First-principles data

Crystal  Case  Theory  Remark  d(Ti–P) at the TS (bond formed) [Å]  d(N–In) at the TS (bond formed) [Å]  TS bond length of the Ti–N bond that is cleaved [Å]  Lower bound on the imaginary frequency of the transition state [cm-1]
bare InP(110)  reaction Ti(NMe2)4 → Ti(NMe2)3* + NMe2* (dissociative adsorption), 1.47 nm² cell  r2SCAN+rVV10  the saddle covers only a later part of the step; the saddle may be that of another motion  2.57  2.13  3.11  43